PBE+D3(BJ) gives a (1 1 0)-oriented surface of zinc blende CdTe (11.7 Å thick film) (remark: doubtful: it includes the strain energy of another functional's geometry) a surface energy σ of 0.37 J m-2. DFT-PBEsol predicts that a (0 1 0)-oriented surface of VScSiGe (space group Pmc2$_1$) (15.2 Å thick film) has a surface energy σ of 2.09 J m-2.